Calculated properties

formula  space group  system  functional  remark  result
bulk AlN (P63mc) in which sulfur occupies 2.78% of the nitrogen positions (impurity density 1.3×10²¹ cm⁻³)  -  periodic array of neutral dopants, at the undoped r2SCAN lattice, site symmetry m, no spin-orbit coupling  HSE06 on r2SCAN geometries  not checked against measurements  doping-induced shift of the lowest majority-spin CBM sublevel -1.526 eV; share of spectral weight held by the lowest level resulting from the splitting of the majority-spin CBM 15 %; energy shift upon doping of the second-lowest majority-spin level of the split conduction band minimum 0.091 eV; spectral weight of the second-lowest level into which the conduction band edge splits, majority spin 76 %
a-Ga-Zn-O (cation ratio Ga:Zn = 1:1)  -  Zn atom (bonded to 4 O; 3.44 Å from the defect) (the lower in shift of 2 such) at an O vacancy holding two H (charge +2; as one H on metal and a hydroxyl; the missing O was bonded to 2 Ga and 1 Zn; nearest metals Zn at 1.7 Å, Ga at 1.8 Å, Ga at 3.0 Å, Ga at 3.1 Å and Ga at 3.6 Å)  r²SCAN  not checked against measurements; a learned potential made the glass; includes a lasting rearrangement of the glass; without the cell's charged background, about 0.2 eV higher per unit of positive charge; with the core hole its sign may differ  initial-state contribution to the Zn 1s binding energy shift from the average over Zn atoms in the defect-free film -0.34 eV; Zn 1s binding energy shift in the initial-state approximation, relative to the same atom without the defect 0.01 eV
amorphous InGaZnO4 (a-InGaZnO4)  -  O atom (bonded to 1 In, 1 Ga and 1 Zn; 3.04 Å from the defect) at interstitial H (charge -1; as H on metal; nearest metals Ga at 1.7 Å, Zn at 1.7 Å, Zn at 2.7 Å, Ga at 3.3 Å and Ga at 3.3 Å)  HSE06 on r2SCAN geometries  such values missed their lab check; a learned potential made the glass; usually not the lowest form at this charge; includes a lasting rearrangement of the glass  ¹⁷O quadrupole coupling C_Q (eQV_zz/h) 5.41 MHz
hydroxylated α-cristobalite SiO2(101) (single silanols, 4.9 OH/nm²)  -  band of the antisymmetric C-H stretch of CH3 bonded to Si (6 modes per cell) at the reacting site before the step O-SiMe3* + HfCl4 → O-HfCl3* + SiMe3Cl (earlier: SiMe3(NMe2) binds at O-H and loses NMe2 as HNMe2), 1.6 nm² cell  r2SCAN+rVV10  such values missed their lab check in r2SCAN+rVV10  lowest harmonic normal-mode frequency within the band 3089 cm⁻¹; ν̃_harm of the band's highest-wavenumber component 3098 cm⁻¹; harmonic vibrational frequency for an electric field normal to the surface 3097 cm⁻¹; IR frequency in the harmonic approximation, with the E-field along the surface 3091 cm⁻¹
cleavage of the Si(OH)F-Si back bond (the Si-Si bond) by aqueous HF and H3O⁺ on an edge of a ten-atom Si cluster capped with H, representing a Si(100) face  -  3 further explicit waters, etchant at 1 mol/L, its parts already together, a second alternative to the lowest path found, associative path  LC-ωPBE-D3(BJ)/SMD//B3LYP-D4  this method missed its lab check  largest free energy barrier at 25 °C measured from the reactants or any preceding minimum 111.3 kJ/mol
stepped Ru(10-15) carrying a layer of N atoms  -  4.9 N atoms/nm²  r2SCAN+rVV10 on rescaled rev-vdW-DF2 geometries  the same calculation in rev-vdW-DF2 missed its lab check on pure metals  average N adsorption energy referenced to gaseous NH3 less 3/2 H2, negative if exothermic -0.06 eV
adsorbate-free β-Si3N4(0001)  -  surface Si atom (bonded to 4 N; 0.6 Å below the adsorbate-free surface's top heavy atom) beside reacted SF6 (split into F2S (on N) and 4 × F (on Si)), coverage 0.67 per nm²  PBEsol ΔSCF on r2SCAN+rVV10 geometries  its lab check passed, but had no case like this; the surface is metastable, as it has a lower form; other products may be lower  binding energy E_b of the silicon 2p3/2 level with respect to the vacuum level of the surface without adsorbates (calibrated to one measured line) 107.35 eV; ΔE_B(Si 2p3/2) relative to the substrate line 0.63 eV
ordered Hf0.5Zr0.5O2  Pc  substitutional tantalum on the hafnium site paired with the oxygen self-interstitial (Ta_{Hf}–O_{i}), polar orthorhombic phase, Hf and Zr in alternate (001) planes, charge +1, on the O site with 2 Zr at 2.04 to 2.16 Å and 1 Hf at 2.13 Å  r²SCAN  -  Bader charge of one O atom 0.9 Å from the defect center -0.68 e; Bader charge of one O atom 1.5 Å from the defect center -0.70 e; Bader charge of one O atom 1.9 Å from the defect center -1.33 e; Bader charge of one O atom 2.0 Å from the defect center -1.30 e; Bader charge of one O atom 2.5 Å from the defect center -1.29 e; Bader charge of one O atom 2.6 Å from the defect center -1.25 e
cubic ordered In0.25Al0.75P  P-43m  substitutional zirconium on the indium site (Zr_{In}), an ordered alloy  r²SCAN  -  nearest-neighbour Zr–P distance, charge state +1 2.54 Å; Zr off-site displacement, q = +1 0.01 Å; nearest-neighbour Zr–P distance, charge state 0 2.54 Å; Zr off-site displacement, q = 0 0.01 Å
diamond (C)  -  substitutional germanium paired with substitutional sulfur (Ge_{C}–S_{C}), charge -1, spin 1/2, about Cs symmetry, nucleus: C with 4 C at 1.53 to 1.55 Å, 2.36 Å from the atom with the most spin, mean of 2 alike  HSE  -  principal ¹³C hyperfine coupling constant of smallest magnitude 24.7 MHz; A(¹³C) principal value (second largest in magnitude) 24.9 MHz; principal ¹³C hyperfine coupling constant of largest magnitude 28.5 MHz; core-polarization contribution to the ¹³C isotropic hyperfine coupling constant -0.34 MHz
c-Si  -  substitutional gold paired with the chromium interstitial (Au_{Si}–Cr_{i}), charge 0, spin 3/2, about C3v symmetry, nucleus: Si with 4 Si at 2.32 to 2.35 Å, 4.83 Å from the atom with the most spin, mean of 3 alike  PBEsol on HSE06 geometries  may be spin-contaminated; sensitive to the k-mesh; the isotropic part lacks core polarization  isotropic part of the ²⁹Si hyperfine tensor -12.0 MHz; axial component b of the ²⁹Si hyperfine tensor (A∥ = a + 2b) -0.81 MHz
HCOOH* dissociation to COOH* and H* on the Rh(211) surface at a Cp precoverage of 1.7 nm⁻²  -  1.78 nm² cell  optB88-vdW//rev-vdW-DF2  the same calculation in rev-vdW-DF2 missed its lab check on clean surfaces' barriers; the barrier may be too high, as the path starts above the reactants' lowest state; the layer rearranges into a higher form than its reference, and a lower one may exist; the search may have missed a lower arrangement of the layer; any barrier to entering the layer is left out; the saddle is mainly another motion than the bond's breaking  apparent activation barrier, referenced to the gas-phase reactant -0.52 eV
Ge(111):H  -  reaction GeH3SiH3(g) + H* → GeH3* + SiH4(g) (exchange with a surface group; the molecule's Ge atom gives one of its own H atoms to the leaving group, and takes the surface's) at a surface Ge atom, 1.25 nm² cell  ωB97M-V//r2SCAN+rVV10  not checked against measurements  E_ads before reaction (negative = bound) -0.28 eV; reaction energy ΔE, separated reactants → separated products -0.47 eV; reaction energy ΔE, separated reactants → adsorbed products (before desorption) -0.64 eV; E_des (product) 0.17 eV
monoclinic HfO2(-111) hydroxylated to 2.3 bridged and 2.3 terminal OH groups/nm²  -  Cu atom (in C5H12CuSi; bonded to 2 C, and to 2 O of the surface) of the adsorbed product of the step O-H* + Cu(hfac)(vtms) → O-Cu(vtms)* + Hhfac (vtms = vinyltrimethylsilane), coverage 0.76 per nm²  HSE06 ΔSCF on r2SCAN+rVV10 geometries  not checked against measurements; the product may have lower forms; less sure for a transition metal in a compound  core-level Cu 2p3/2 binding-energy shift (relative to Cu bonded to 2 O and 2 C in gaseous Cu(hfac)(vtms)) -1.13 eV
reaction Pt(CH3)3(Cp)* → Pt(CH3)3* + (Cp)* on Si-terminated PtSi(011) (axes b < a < c) precovered with 17.7 Pt per nm²  -  1.58 nm² cell  RPBE//rev-vdW-DF2  the barrier may be far too high, as the path may not begin at the reactant's lowest pose; the surface itself rearranges; the clean surface's value is doubtful; it binds differently on the clean surface  difference in gas-referenced transition-state energy between the covered and clean surfaces (covered − clean) -0.19 eV
AlN (wurtzite), Sr content 12.5% and Hf content 12.5% of cation sites  -  stress-free, one quasi-random Al36Sr6Hf6N48 cell  GGA-PBEsol  -  longitudinal wave velocity along the c axis at constant electric displacement 7.48 km/s
an As dangling bond (backed by one As, one Ga and one In) with added SH near the interface of Al2O3 on As-terminated In0.5Ga0.5As(001)  -  0.9 Å into the In0.5Ga0.5As from interface 1, the upper As-terminated (001) face of In0.5Ga0.5As against Al2O3  HISS  one site in one model; shallow levels aren't counted; a lower structure may be missing; the passivant also bonds to other atoms  equilibrium defect charge state across the full band gap of In0.5Ga0.5As 0.00 e
a single Mn adatom at an A step (with a square microfacet) of Cu(111)  -  -  transition-state theory on RPBE with r2SCAN+rVV10's prefactor  the same calculation in r2SCAN+rVV10 missed its lab check on barriers; the prefactor is assumed, and may be tenfold off  interlayer mass-transport rate per path, exchange mechanism, downward, at 25 °C 9.4e+06 s⁻¹; interlayer mass-transport rate per path, exchange mechanism, downward, at 100 °C 1.1e+08 s⁻¹; interlayer mass-transport rate per path, exchange mechanism, downward, at 250 °C 1.7e+09 s⁻¹; interlayer mass-transport rate per path, exchange mechanism, downward, at 400 °C 7.7e+09 s⁻¹
substitutional Rh at the Ni site 4.3 Å below the Al-terminated NiAl(100) surface  -  -  rev-vdW-DF2  this method missed its lab check on pure metals; the clean slab may be magnetic  Rh-for-Ni substitutional energy E_subst (reference states: pure solid Rh, pure ferromagnetic solid Ni) -0.65 eV
SiH2(NHtBu)2 adsorbed on bare Pt(111)  -  coverage 0.60 per nm², intact  r2SCAN+rVV10  this method missed its lab check; at best metastable, as a reacted form is lower in r2SCAN+rVV10  adsorption energy, negative when adsorption is favourable -1.06 eV
C2/m β-Ga2O3 with 1.67% P substitution on the Ga sublattice (6.3×10²⁰ dopants/cm³)  -  periodic array of neutral dopants, site beside 4 O, at the undoped r2SCAN lattice, site symmetry m, no spin-orbit coupling  r²SCAN  the same calculation in HSE06 missed its lab check  optical bandgap increase with E_F raised rigidly in the undoped host bands to give the same electron count 1.222 eV; electron optical mass (pristine host, rigid-band model, same carrier concentration) 0.457 m₀; unscreened plasma energy E_p for an equal density of conduction electrons in the frozen band structure of the undoped crystal 1.96 eV
post-reaction adduct of the vapor-phase silylation Ta(N(CH3)2)5 + Si2H6 → Ta(N(CH3)2)4(SiH3) + SiH3N(CH3)2  -  singlet  PBE0-D3(BJ)//ωB97X-D3(BJ)  not checked against measurements  relative enthalpy ΔH at 298 K (isolated reactants taken as zero) 0.5 kJ/mol
4H-SiC  -  substitutional gallium on the silicon site paired with substitutional magnesium on the silicon site (Ga_{Si}–Mg_{Si}), 4H polytype, charge -1, spin 1, on the hexagonal site of Si and the quasi-cubic site of Si, about C1 symmetry, nucleus: C with 3 Si at 1.85 to 1.87 Å and 1 Mg at 2.16 Å, 3.53 Å from the atom with the most spin  HSE  the ground state is unsure  ¹³C isotropic hyperfine parameter a_iso 22.0 MHz; b(¹³C) (where A∥ = a + 2b) 24.8 MHz; spin density integrated over the atom's Voronoi cell 0.528 electrons; s-orbital spin population in the atom's PAW sphere 0.016 electrons; p-orbital spin population in the atom's PAW sphere 0.281 electrons
wurtzite Zn0.67Mg0.33O with Sr on 16.7% of the cation sites  -  stress-free, one quasi-random Zn24Mg16Sr8O48 cell, uniform polarization reversal through the layered hexagonal structure  HSE06 on r2SCAN+rVV10 geometries  not checked against measurements  barrier height for polarization switching 79.6 meV per formula unit
NH3* → NH2* + H* on acac-precovered Mo(110) (1.7 acac/nm²)  -  1.75 nm² cell, acac: acetylacetonate  rev-vdW-DF2  this method missed its lab check on clean surfaces' barriers; the search may have missed a lower arrangement of the layer  intrinsic activation energy of the surface step, from the adsorbed reactant 0.75 eV; E_a,rev (from separately adsorbed products) 1.76 eV
bare rutile TiO2(110)  -  ordered monolayer of the thiol C6H6S (R-SH → RS* + H*, R = phenyl, H* on a surface anion), 3.49 molecules per nm², 2 per cell  rev-vdW-DF2  this kind of calculation missed its lab check; sensitive to the slab's thickness; such changes were mostly too negative; protons moved, so the layer isn't quite the equation's product  ΔWF upon coating (vacuum-level offset, band bending not included) -1.06 eV
bare w-ZnO(10-10)  -  ordered monolayer of the phosphonic acid C2H7O3P (R-PO(OH)2 → RPO3H* + H*, R = ethyl, H* on a surface anion)  optB88-vdW on rev-vdW-DF2 geometries  not checked against measurements; a small difference, which magnifies errors; at one density or more, a proton has passed between the heads, so the equation gives their average form  reaction energy ΔE_r per molecule inserted into the monolayer (from 2.98 to 3.98 molecules/nm², negative if downhill) -2.0 eV
wurtzite GaN  -  boron interstitial (B_{i}), charge +1, no free-carrier scattering, 1e20 defects/cm³  HSE06 (partly with r2SCAN force constants) + T-matrix and Boltzmann transport  the same calculation in r2SCAN missed its lab check on dopants that give free carriers; the defect's scattering is probably a little low  κ_L (⊥ c, 300 K) 129 W m-1 K-1; lattice thermal conductivity along the c axis at 300 K 120 W m-1 K-1
half a monolayer of O in threefold-hollow sites on W(110), 2×1  -  band of the umbrella of CH3 bonded to N (mixed with the antisymmetric deformation of CH3 bonded to N; 2 modes per cell) at the reacting site after the step SiMe3(NMe2) → SiMe3* + NMe2*, 1.1 nm² cell  r2SCAN+rVV10  such values missed their lab check in r2SCAN+rVV10; the product may have lower forms  lowest harmonic normal-mode frequency within the band 1390 cm⁻¹; ν̃_harm of the band's highest-wavenumber component 1410 cm⁻¹
transition state of the gas-phase abstraction Cu(hfac)(vtms) + CH3 → Cu(Si(CH2)(CH3)2(CHCH2))(hfac) + CH4  -  doublet path; hfac: hexafluoroacetylacetonate, vtms: vinyltrimethylsilane, SiC5H12  ωB97X-D3(BJ)  -  imaginary frequency ν‡ (absolute value) 1888 cm⁻¹; Σq_Hirshfeld (atoms of reactant 1) 0.00 e; spin density summed over the first reactant's atoms 0.50
substitutional Nb at the Si site 0.4 Å below the Sc-terminated ScSi(010) surface  -  axes c < a < b  r2SCAN+rVV10 on rescaled rev-vdW-DF2 geometries  the same calculation in rev-vdW-DF2 missed its lab check on pure metals  substitution energy of Nb for Si relative to bulk Nb and bulk Si 3.49 eV; solute segregation energy (zero at the corresponding site 5.4 Å deep, negative where this site is more stable) -0.40 eV
rhombohedral LaAlO3  R-3c  Cu on Al's site, net spin 1 μB at charge -1 and 0 μB at charge -2  r2SCAN + one-dimensional multiphonon theory with HSE06 coupling  such values missed their lab check badly, and real capture can be far faster  electron-capture cross section of the -1 charge state at 300 K, direct multiphonon process 5.4e-17 cm²